{"compound": "MnP-type NiSi with Ru substituted on Ni sites at the (110) twin boundary", "system": "Ni-site substitution at the loosest site, GB area per solute 0.68 nm²", "method": "r2SCAN", "remark": "not checked against measurements", "E_seg relative to a substitutional site in bulk NiSi (negative if bound) [eV]": -0.10}